Within MACE-MPA-0 (machine-learned potential), Ti2Ni3 in Cmcm is found to have a volume of 12.9 Å3/atom.
Within PBEsol, BiOSbSr4 in I4mm is found to have a volume of 30.5 Å3/atom.
Within RPA@PBEsol, Co2CuTi in P4/mmm (remark: doubtful: it includes the strain energy of another functional's geometry) is found to have an E_f of -0.13 eV per atom.
CCoMgRu2 in P4/mmm was studied in BLYP, where its E_f equals -0.06 eV per atom.
Within HSE06, Ge2LuMn2Ru2ScSi2 in P2 (2/2 superlattice) is found to have a calculated band-gap energy of 0.00 eV.
Within HSE06, Al4Se3STe2 in Cm is found to have an average distance from Al to its 4 nearest neighbors of 2.442 angstrom.
Within r²SCAN, Pt10SnPb in Pmma (2 + 2 superlattice) is found to have an E_f of -0.13 eV per atom.
Nb2SiB in P63/mmc was studied in MACE-MPA-0 (machine-learned potential), where its G_VRH equals 72.68 GPa, its isotropic Young's modulus in the Voigt–Reuss–Hill (VRH) scheme equals 185.6 GPa, its elastic stiffness constant C11 equals 190.5 GPa, its elastic stiffness constant C12 equals 68.88 GPa, its elastic stiffness constant C13 equals 138.9 GPa and its elastic stiffness constant C33 equals 259.2 GPa.
B2CPt2Y in I4/mmm was studied in r2SCAN+rVV10, where its E_f equals -0.72 eV per atom.
Within r2SCAN+D3(BJ), AcClHI in R3m is found to have an E_f of -1.96 eV per atom.
Within LAK, β-cristobalite-type GeO2 in I-42d is found to have a CBM effective mass of 0.45 m₀.
Ca2Rh2SiGeN2 in P21/m (2 + 2 superlattice) was studied in PET-OMat-S (machine-learned potential), where its volume equals 16.4 Å3/atom.
A sheet of SnAt2 (two layers, parallel, At over Sn) was studied in sX-LDA, where its ionization potential equals 6.09 eV.
HfZrAl3 in Cc (2 + 2 superlattice) was studied in PBEsol, where its density of electronic states g(E) within roughly 0.4 eV on either side of the Fermi level equals 0.553 states/eV per atom.
A 2D sheet of S2Si (bilayer, 180° twist, S on top of S) was studied in HSE06+D3, where its calculated Eg (direct) equals 2.913 eV and its interlayer binding energy of the bilayer equals 0.178 J/m^2.
Ca2Cl6LiNa in R3 (2/2 superlattice) was studied in HSE06, where its CBM effective mass equals 0.42 m₀.
Co3Ge4PtZr2 in P-4m2 was studied in PBEsol+DMFT, where its calculated band-gap energy equals 0.00 eV.
Within r²SCAN, BaCaO6PbZr in C2/m (2/2 superlattice) is found to have a CBM effective mass of 0.50 m₀.
Within HSE06, Cu4GeS2SnTe4 in Pmm2 (1/1 superlattice) is found to have a density of electronic states g(E) within roughly 0.4 eV on either side of the Fermi level of 0.143 states/eV per atom.
Within RPA@r2SCAN, Fe3Ru in P6_3/mmc (remark: doubtful: a missing or small moment may come from starting with too little spin, or none) is found to have an E_f of 0.13 eV per atom.
Within PBEsol, Ti4Ni3Pt3 in Amm2 (1 + 1 superlattice) is found to have an E_f of -0.68 eV per atom.
Within SG4, Nb3Tl in Pm-3n is found to have a density of electronic states g(E) within roughly 0.4 eV on either side of the Fermi level of 1.308 states/eV per atom.
Within PET-MAD-S 1.6 (machine-learned potential), CdHg2S4Zn in Pm (2/2 superlattice) is found to have an incompressibility of 60 GPa.
Within r²SCAN, Ge2Nb5Ru in P-4m2 is found to have an E_f of -0.42 eV per atom.